Sc3Se2S in Immm, +2% uniaxial strain parallel to [001] by SevenNet-0 (machine-learned potential) -> lowest optical-branch frequency at the BZ center (negative for an imaginary mode) 75.27 1/cm
TlHfS2Cl in P21/m, -3% uniaxial strain parallel to [010] by OFR2 -> volume per atom 25.1 A^3/atom